Simulation summary

Q: What does hybrid DFT (HSE06) give for Mg₃BeP₂O (P4/mmm, tetragonal)?
A: The m_e* is 0.38 m_e.

Task: estimate the r2SCAN+D3(BJ)-ATM result for Zn₂SiGeN₄ (Pc, monoclinic).
Answer: m_e* 0.27 m_e

Q: What does DFT (PBEsol) give for InGa3Al2Sb6 (C222)?
A: The m_e* is 0.03 m_e.

Q: What does DFT (PBEsol) give for PbTaNbO₆ (Cm, monoclinic)?
A: The m_e* is 1.07 m_e.

Q: What does r2SCAN+D3(BJ) give for GaAl3InBAs6 (Cm)?
A: The m_e* is 0.15 m_e.

Q: What does r2SCAN+D4 give for InGaSSe2 (Cc)?
A: The m_e* is 0.26 m_e.

Task: estimate the DFT (r2SCAN) result for Ca4AsBiO (I4mm).
Answer: m_e* 0.27 m_e

Q: What does DFT (PBEsol) give for BeZnSnPbP₄ (I4̄, tetragonal) (remark: doubtful: the gap is so narrow that the bands may be inverted)?
A: The m_e* is 0.18 m_e.